DFT results

DFT-r2SCAN gives orthorhombic Cu$_{2}$CdSiTe$_{2}$Se$_{2}$ (Fmm2) an elastic shear modulus of 24 GPa and an elastic modulus (E) of 64 GPa.